First-principles data

## FeSeS (#31), [010]–[001] shear strain: +0.75%
revTPSS results
strain energy per atom: 0.347 meV/atom
tangential stress: 1.004 GPa

## NbCu2 (I4/mmm)
HSE06 hybrid DFT results
lowest q = 0 optical phonon frequency ν_opt (minus sign if imaginary): 152.7 cm^-1

## Bi₃Cd₂Mg₂K (#166)
HISS results
remark: doubtful: the gap is so narrow that the bands may be inverted
harmonic average of the effective mass of holes over crystal directions: 0.044 m_e

## C54 Al₂Ru, ε_biax = +1% in the (100) plane, all other strains zero
HSE06 hybrid DFT results
calculated lowest direct band-gap energy E_dir: 1.694 eV
strain energy per atom: 3.906 meV/atom
⟨σ_∥⟩ (tension positive): 4.484 GPa

## Co₆AlP₄ (#187)
vdW-DF3-opt2 results
density of states N(E) averaged over approximately E_F ± 0.4 eV: 0.602 states/eV per atom

## RbAuC2 (P4/mmm)
DFT-LDA results
atomic volume: 24.3 Å³ per atom

## Ti₃Si₅C₈ (#156)
DFT (PBEsol) results
enthalpy of formation: -0.13 eV/atom

## ScSnN (P-6m2)
HSE06 hybrid DFT results
atomic volume: 17.4 Å³ per atom